Simulation summary

Crystal, Case, Theory, Remark, "ΔEB(O 1s, initial state) with respect to the pristine-film O average [eV]", Initial-state O 1s core-level shift (CLS) from the same atom's binding energy in the pristine structure [eV]
InGaZnO4 (amorphous), "O atom (bonded to 1 In, 1 Ga and 2 Zn; 2.48 Å from the defect) at an O vacancy holding one H (charge +1; as H on metal; the missing O was bonded to 3 In and 1 Ga; nearest metals Ga at 1.9 Å, In at 2.2 Å, In at 2.4 Å, In at 2.6 Å and Ga at 3.6 Å)", r2SCAN, "not checked against measurements; a learned potential made the glass; without the cell's charged background, about 0.2 eV higher per unit of positive charge; with the core hole its sign may differ", 0.71, 0.34